compound; system; theory; remark; E_m of the substitutional Ru–Cu vacancy pair along [-101] [eV]; E_m of the substitutional Ru–Cu vacancy pair along [1-21] [eV]
in-plane Ru diffusion at the Cu(111)/TiN(111) coincidence interface (Ti-terminated TiN); matched at 4:3 surface cells, rotated by 30°, TiN strained by -2.4% and -2.4%; RPBE; "the same calculation in r2SCAN missed its lab check; an idealized interface"; 0.67; 0.67